Computed values

hydroxylated wurtzite ZnO(0001), with 5.6 bridging OH per nm², recoil ejection of OH from the surface, surface-normal impulse toward the vacuum on all of OH, linked to the slab by 3 O–Zn bonds, its O located 0.96 Å below the uppermost atom, 1.08 nm² cell at 0 K by DFT (r2SCAN) => mean length of its O-Zn bonds to the surface before the kick 2.17 Å, intragroup O-H bond length before the kick 0.96 Å, Q_Bader(group) before recoil -0.70 e, Bader effective charge of the struck oxygen atom before momentum transfer -1.32 e, avg. Bader charge (bonded Zn neighbors, pre-kick) 1.31 e